Simulation summary

LuBiS3 (space group C2/m), (001) surface by r2SCAN+rVV10 → IP 7.0 eV
In$_{2}$(TeO$_{3}$)$_{3}$ (space group #176) by a learned potential, on slabs that it relaxed and DFT didn't → Wulff-averaged surface energy from slabs optimized by a machine learning interatomic potential without DFT relaxation 0.38 J/m2, area fraction of the dominant facet family in the Wulff shape (MLIP-relaxed slabs, no DFT relaxation) 100 %, flatness of the Wulff construction from slabs optimized with a machine-learned interatomic potential and not with DFT 1.34, equilibrium morphology elongation (slabs optimised with an ML potential, not with DFT) 1, ECS sphericity from MLFF-relaxed slabs without DFT relaxation 0.86
GaOF (space group #33), non-spin-polarized by r2SCAN+rVV10 → D$_{calc}$ 5.76 g/cm3, atomization energy per atom 4.66 eV per atom
2H-Ge$_{0.5}$Si$_{0.5}$(10$\bar{1}$0) surface, slab: large by the study of adsorption in HSE06+D4 (starting from r2SCAN's structures) → E$_{ads}$ of CO (HSE06+D4) -0.68 eV
CuFeGe$_{2}$O$_{6}$ (space group #15) by r2SCAN+U → net magnetic moment μ 0.0 μB per atom
Be$_{3}$ZnPo$_{4}$(1 1 0) surface (space group #215) by r²SCAN → surface energy σ 0.3 J/m2
La$_{31}$SnO$_{32}$Se$_{8}$S$_{16}$ (space group #8) by HSE → computed electronic band gap 1.8 eV
GeSi$_{2}$O$_{6}$ (space group #15) by r2SCAN+rVV10 → volume per atom 13 A^3/atom
Sb18IF53 (space group P1) by HSE → computed electronic band gap 4.5 eV
Ge2TeSe (space group C2/m) by HSE → computed electronic band gap 0.0 eV
Ru$_{3}$B(2$\bar{1}$$\bar{1}$1) surface (space group #162) by r²SCAN → E$_{vac}$ − E$_{F}$ 5.1 eV
Li$_{4}$Mg$_{5}$Ta$_{2}$O$_{12}$ (space group #5) by r²SCAN → ΔH$_{f}$ -2.9 eV per atom
Pd$_{2}$In$_{3}$ (space group #164) by r²SCAN → shear modulus G 44 GPa, E-modulus 115 GPa
Pr$_{3}$Cu$_{4}$Sn$_{4}$(1 1 4) surface (space group #71) by r²SCAN → E$_{vac}$ − E$_{F}$ 3.8 eV
TiGa2Al2 (space group Cmcm) by r²SCAN → net magnetic moment μ 0.0 μB per atom
Zr$_{9}$N$_{11}$ (space group #8), non-spin-polarized by r²SCAN → ΔH$_{f}$ -1.7 eV per atom